ZrMnNiAl₅ (I4mm) | DFT (r2SCAN) | site moments (Zr): 0.06 μB | site moments (Mn): 3.02 μB | site moments (Ni): 0.20 μB